Computed values

Q: What does r²SCAN+rVV10 give for an O atom (bonded to N) of intact adsorbed Co(CO)3(NO) on (2×2)-O/Ru(0001) (0.25 ML, hcp hollow) (coverage 0.99 per nm²)?
A: The length of the O–N bond is 1.15 angstrom and the height along the surface normal, measured from the adsorbate-free slab's topmost heavy atom is 3.9 angstrom.